r2SCAN meta-GGA gives the (10-14) surface of Th2NiP2 (space group P63/mmc) (remark: on (10−14), next to Ni and Th) an adsorption energy ΔE_ads of H2 dissociated into neighboring fragments, calculated with r2SCAN of -1.49 eV.